Calculated properties

[SevenNet-l3i5+D3(BJ) (machine-learned potential)] WS2 (P63/mmc): heat of formation = -1.0 eV/atom; vs measured: formation enthalpy -259.4 kJ/mol (C7, 298.15 K)
[SevenNet-l3i5 (machine-learned potential)] KScPb2O6 (Amm2): heat of formation = -1.4 eV/atom
[LDA] orthorhombic Co2PtNi (No. 65) (remark: doubtful: it includes the strain energy of another functional's geometry): heat of formation = 0.0 eV/atom
[LDA] monoclinic Zr2Sn2S5Se3 (No. 6) (remark: doubtful: it includes the strain energy of another functional's geometry): heat of formation = -0.9 eV/atom
[PET-OMAD-S+D3(BJ) (machine-learned potential)] Al3Se2S (Cm): heat of formation = -0.7 eV/atom
[LDA] trigonal Ge2Sc2O5 (No. 164) (remark: doubtful: it includes the strain energy of another functional's geometry): heat of formation = -2.5 eV/atom
[PBEsol] tetragonal NaLaTi2O6 (No. 123): heat of formation = -3.2 eV/atom
[LDA] MnFeCo3Pt3 (Pmmm): heat of formation = -0.1 eV/atom
[r2SCAN] tetragonal Hf2ZrSnS8 (No. 121): heat of formation = -1.3 eV/atom
[PBEsol] orthorhombic Ta2S5 (No. 55): heat of formation = -0.7 eV/atom
[LDA] cubic Fe3Ge (No. 221): heat of formation = -0.1 eV/atom
[PET-OMat-S (machine-learned potential)] monoclinic CoV2S2Se2 (No. 8): heat of formation = -0.7 eV/atom
[SevenNet-0 (machine-learned potential)] rhombohedral Al2PAs (No. 160): heat of formation = -0.6 eV/atom
[PBE] rhombohedral Mn2Ag4GaSi (No. 166): heat of formation = 0.2 eV/atom
[AM05] rhombohedral HfZrTi2N4 (No. 160) (remark: doubtful: it includes the strain energy of another functional's geometry): heat of formation = -1.8 eV/atom
[PBE] monoclinic LiNiP2 (No. 14): heat of formation = -0.5 eV/atom